r2SCAN meta-GGA gives a (10-13)-oriented surface of TlZr4C2 (P63/mmc, #194) a surface energy of 2.00 J/m².